Simulation summary

| Compound | Space group | System | Theory | Density of states N(E) averaged over approximately EF ± 0.4 eV [states/eV per atom] |
|---|---|---|---|---|
| Ca2Pd3AuSi4 | P-4m2 | - | r²SCAN+SOC | 0.444 |
| AlCu₅Ag₆ | Amm2 | neutral Cu vacancy defect (next to 4 Ag and 8 Cu), supercell size: 36 atoms | r²SCAN+rVV10 | 0.296 |